Calculated properties

Mg2ZnO3 (space group Cmc21)
functional: PET-OMAD-S (machine-learned potential)
energy of mixing from ZnO and MgO in the P63mc structure: -5.541 meV/atom